Calculated properties

## GaNb₂Pd₈ (No. 71)
DFT (r2SCAN) results
Ga 4p electron count per atom (filled states): 2.3
occupied Ga 4p band center relative to the Fermi level: -3.62 eV